First-principles data

Compound; Space group; Case; Functional; Remark; Result
WC; P-6m2; freestanding (0001) thin film (t = 1.28 nm), 9 atomic planes, W termination on each side, ordered F adsorption on the top surface at 6.8 atoms nm⁻², [1-100] transport at 300 K; r²SCAN; not checked against measurements; "ballistic conductance per width (Fermi level shifted by -0.2 eV) 5.39 G₀/nm; ballistic conductance per width (Fermi level shifted by -0.1 eV) 5.29 G₀/nm; ballistic conductance per width (Fermi level shifted by +0.1 eV) 5.88 G₀/nm; ballistic conductance per width (Fermi level shifted by +0.2 eV) 5.97 G₀/nm"
Os2Al3; I4/mmm; freestanding (110) thin film (t = 0.44 nm), conduction along [1-1-1] at 300 K, 2 atomic planes thick; PBEsol + non-self-consistent spin-orbit coupling on rescaled r²SCAN geometries; not checked against measurements; "ballistic conductance per width 2.61 G₀/nm; ballistic conductance per cross-sectional area 0.461 ×10¹⁵ S/m²; ratio to the bulk's ballistic conductance per area 1.60; ratio to the bulk's conductivity (at the same constant relaxation time) 1.22"
HfN; Fm-3m; freestanding (110) thin film (t = 1.12 nm), conduction along [1-10] at 300 K, 7 atomic planes thick; PBEsol on rescaled r²SCAN geometries; not checked against measurements; "ballistic conductance per width (Fermi level shifted by -0.2 eV) 11.9 G₀/nm; ballistic conductance per width (Fermi level shifted by -0.1 eV) 12.2 G₀/nm; ballistic conductance per width (Fermi level shifted by +0.1 eV) 12.3 G₀/nm; ballistic conductance per width (Fermi level shifted by +0.2 eV) 12.5 G₀/nm"
TiSi2; Fddd; freestanding (111) thin film (t = 1.24 nm), shortest axis a, longest axis c, slab of 20 atomic planes terminated by Si on both sides, cut 0.28 Å above the next Si plane, top face carrying an ordered H layer at 4.4 atoms nm⁻², at 300 K with current in the [1-10] direction; PBEsol on rescaled r²SCAN geometries; not checked against measurements; "ballistic conductance per width (Fermi level shifted by -0.2 eV) 6.57 G₀/nm; ballistic conductance per width (Fermi level shifted by -0.1 eV) 6.06 G₀/nm; ballistic conductance per width (Fermi level shifted by +0.1 eV) 5.10 G₀/nm; ballistic conductance per width (Fermi level shifted by +0.2 eV) 4.73 G₀/nm"
PtAl2; Fm-3m; free-standing 0.42 nm thick (110) film, 2 atomic layers, 300 K, current along [1-10]; r²SCAN; not checked against measurements; "ballistic conductance per width (Fermi level shifted by -0.2 eV) 4.86 G₀/nm; ballistic conductance per width (Fermi level shifted by -0.1 eV) 4.58 G₀/nm; ballistic conductance per width (Fermi level shifted by +0.1 eV) 5.42 G₀/nm; ballistic conductance per width (Fermi level shifted by +0.2 eV) 4.68 G₀/nm"
AuAl2; Fm-3m; free-standing 0.64 nm thick (110) film, 3 atomic layers, 300 K, current along [001]; RPBE on rescaled r²SCAN geometries; not checked against measurements; "ballistic conductance per width (Fermi level shifted by -0.2 eV) 6.69 G₀/nm; ballistic conductance per width (Fermi level shifted by -0.1 eV) 6.66 G₀/nm; ballistic conductance per width (Fermi level shifted by +0.1 eV) 6.10 G₀/nm; ballistic conductance per width (Fermi level shifted by +0.2 eV) 5.80 G₀/nm"
NbP; I41md; free-standing 1.09 nm thick (112) film, 10 atomic layers, unlike faces with the top one Nb-terminated, with 3.4 N atoms/nm² adsorbed in an ordered layer on the top face, 300 K, current along [1-10]; PBEsol + non-self-consistent spin-orbit coupling on rescaled r²SCAN geometries; "not checked against measurements; functionals differ widely on its moments"; "ballistic conductance per width 2.12 G₀/nm; ballistic conductance per cross-sectional area 0.152 ×10¹⁵ S/m²; ratio to the bulk's ballistic conductance per area 2.35; ratio to the bulk's conductivity (at the same constant relaxation time) 0.760; ratio to the clean film's ballistic conductance (along the same crystal direction) 0.576"
Al2Sc; Fd-3m; freestanding (100) thin film (t = 0.69 nm), Al-terminated 7-layer film (both faces), at 300 K, current along the more conducting of the in-plane <110> axes; RPBE on rescaled r²SCAN geometries; "not checked against measurements; the relaxation wasn't fully converged; functionals differ widely on its moments"; "ballistic conductance per width 3.17 G₀/nm; ballistic conductance per cross-sectional area 0.351 ×10¹⁵ S/m²; ratio to the bulk's ballistic conductance per area 0.658; ratio to the bulk's conductivity (at the same constant relaxation time) 0.490; share of the ballistic conductance in the majority spin channel 55 %"